First-principles data

At the PBE0-D3(BJ) level, the gas-phase reaction W(PF3)5 → W(PF3)4 + PF3 (remark: this method missed its lab check) shows a bond dissociation enthalpy (BDE) at 298 K of 198.6 kJ/mol and an entropy of reaction at 298 K and 1 bar of 156 J/(mol K).

At the ωB97M(2)//PBE0-D3(BJ) level, the gas-phase reaction Ti(NMe2)3(OSiH3) → Ti(NMe2)3 + OSiH3 (remark: not checked against measurements) shows a bond dissociation enthalpy (BDE) at 298 K of 532.6 kJ/mol.

According to r2SCAN-D4//PBE0-D3(BJ), the gas-phase reaction InMe2(NHMe) → InMe2 + NHMe (remark: not checked against measurements) has a bond dissociation enthalpy (BDE) at 298 K of 262.8 kJ/mol.

At the ωB97M-V//PBE0-D3(BJ) level, the gas-phase reaction Ru(acac)2(cod) → Ru(acac)(cod) + acac (acac: acetylacetonato, cod: 1,5-cyclooctadiene) (remark: not checked against measurements) shows a bond dissociation enthalpy (BDE) at 298 K of 291.3 kJ/mol, a Δ_rG (298 K, 1 bar) of 220 kJ/mol, a Δ_rG (500 K, 1 bar) of 170 kJ/mol and a Δ_rG (700 K, 1 bar) of 121 kJ/mol.

According to PBE0-D3(BJ), the gas-phase reaction SnMe3(NSi2H6) → SnMe3 + NSi2H6 (NSi2H6: disilylamido) (remark: not checked against measurements) has a bond dissociation enthalpy (BDE) at 298 K of 354.8 kJ/mol and an entropy of reaction at 298 K and 1 bar of 187 J/(mol K).

At the r2SCAN-D4//PBE0-D3(BJ) level, the gas-phase reaction InH2Me → InH2 + Me (remark: not checked against measurements) shows a bond dissociation enthalpy (BDE) at 298 K of 244.0 kJ/mol.

At the r2SCAN-D4//PBE0-D3(BJ) level, the gas-phase reaction Cd(OMe)2 → Cd(OMe) + OMe (remark: not checked against measurements) shows a bond dissociation enthalpy (BDE) at 298 K of 246.7 kJ/mol.

At the r2SCAN-D4//PBE0-D3(BJ) level, the gas-phase reaction Zn(SiCl3)Cl → ZnCl + SiCl3 shows a bond dissociation enthalpy (BDE) at 298 K of 277.0 kJ/mol.

According to ωB97M(2)//PBE0-D3(BJ), the gas-phase reaction GaCl(NMe2)2 → GaCl(NMe2) + NMe2 (remark: not checked against measurements) has a bond dissociation enthalpy (BDE) at 298 K of 312.7 kJ/mol.

At the r2SCAN-D4//PBE0-D3(BJ) level, the gas-phase reaction BiH2Cl → BiH2 + Cl (remark: not checked against measurements) shows a bond dissociation enthalpy (BDE) at 298 K of 299.2 kJ/mol.

According to PBE0-D3(BJ), the gas-phase reaction Pt(CO)3(PEt3) → Pt(CO)3 + PEt3 (remark: not checked against measurements) has a bond dissociation enthalpy (BDE) at 298 K of 133.3 kJ/mol and an entropy of reaction at 298 K and 1 bar of 178 J/(mol K).

According to ωB97M-V//PBE0-D3(BJ), the gas-phase reaction GeCl2(NCMe) → GeCl2 + MeCN (NCMe: acetonitrile) (remark: not checked against measurements) has a bond dissociation enthalpy (BDE) at 298 K of 42.8 kJ/mol, a Δ_rG (298 K, 1 bar) of 8 kJ/mol, a Δ_rG (500 K, 1 bar) of -19 kJ/mol and a Δ_rG (700 K, 1 bar) of -45 kJ/mol.